Simulation summary

rVV10 predicts that a neutral sulfur vacancy (site 6 of 6) in NbWS3Se in #1 (24-atom cell, from the pure elements) has a defect formation energy of 3.12 eV.